DFT results

compound & space group & method & remark & energy of mixing from MnCoNi4 and MnFeNi4 in the Pmmm structure [meV/atom] \\
\hline
Mn2FeCoNi8 & Fmmm & AM05 & not the ground state; doubtful: it includes the strain energy of another functional's geometry & -6.229 \\